When CdPbSSe (R3m) is calculated with PBEsol, the mass density is 5.734 g/cm3, the mean nearest-neighbour distance is 2.629 Å, the lattice constant a is 4.316 Å, the lattice constant c is 23.20 Å and the average of the 4 shortest interatomic distances from the Pb site is 2.856 Å. We ran MACE-MPA-0 (machine-learned potential) on SnGePb4 (P3m1) (at 1 GPa) and found that its volume per atom is 37 Å^3/atom.